{"formula": "Li2TlMnBr6", "sg": "P-1, No. 2", "xc": "HSEsol", "largest spin moment on one atom [μB]": 4.062}
{"formula": "Fe2Co2Pd", "case": "(101)-cut slab, ~11 Å thick, indexed on the ordered crystal's axes, outermost Co replaced by Pt", "xc": "DFT-r2SCAN", "largest spin moment on one atom [μB]": 3.155}
{"formula": "RuTlF6", "sg": "R-3m, No. 166", "case": "(11-20) facet, thickness t = 7.7 Å", "xc": "DFT-r2SCAN", "largest spin moment on one atom [μB]": 2.170}
{"formula": "La2CoCuO6", "sg": "R-3, No. 148", "xc": "DFT-r2SCAN", "remark": "doubtful", "largest spin moment on one atom [μB]": 2.659}
{"formula": "CuNb2O6 (copper niobate)", "sg": "P-1, No. 2", "xc": "r²SCAN+D3(BJ)", "remark": "not the ground state", "largest spin moment on one atom [μB]": 0.695}
{"formula": "BaAgVTe3", "sg": "P21/m", "case": "(010) surface, 8.5 Å film", "xc": "DFT-r2SCAN", "largest spin moment on one atom [μB]": 2.559}
{"formula": "NaNiO2", "sg": "Pmmn", "case": "(100) surface, 5.6 Å film", "xc": "HSE12", "largest spin moment on one atom [μB]": 1.643}
{"formula": "RuInI6", "sg": "C2, No. 5", "xc": "PBEsol+SOC", "largest spin moment on one atom [μB]": 0.563, "largest orbital moment on one atom, in size [μB]": 0.172}
{"formula": "BaMnWO6", "sg": "P312, No. 149", "case": "(11-20) facet, thickness t = 7.6 Å", "xc": "DFT-r2SCAN", "largest spin moment on one atom [μB]": 2.630}
{"formula": "MnTiF6 (manganese(II) hexafluorotitanate)", "sg": "Fm-3m, No. 225", "xc": "BEEF-vdW", "largest spin moment on one atom [μB]": 4.586}
{"formula": "Mo2VO6", "sg": "P4_2/mnm, No. 136", "case": "(001) facet, thickness t = 4.2 Å", "xc": "DFT-HSE06", "largest spin moment on one atom [μB]": 2.150}
{"formula": "Fe4ZnGa", "sg": "C2/m", "case": "(110) surface, 10.5 Å film", "xc": "HISS", "remark": "doubtful: the result may have an error that comes from the set-up or the analysis", "largest spin moment on one atom [μB]": 3.051}
{"formula": "KLiRhF6", "sg": "P312", "case": "(11-20) surface, 7.8 Å film", "xc": "HISS", "largest spin moment on one atom [μB]": 0.722}
{"formula": "KMnCl3", "sg": "I4/mcm", "xc": "DFT (LDA)", "largest spin moment on one atom [μB]": 4.255, "lab value": "KMnCl3 (α, Pnma): ordered moment 4.6 μB (for Mn)"}
{"formula": "K2PuCl6", "sg": "C2/m, No. 12", "case": "(110) facet, thickness t = 11.7 Å", "xc": "BEEF-vdW", "largest spin moment on one atom [μB]": 4.330}
{"formula": "NaNpCO5", "sg": "Pmn2_1, No. 31", "case": "(100) facet, thickness t = 9.7 Å", "xc": "HISS", "largest spin moment on one atom [μB]": 1.553}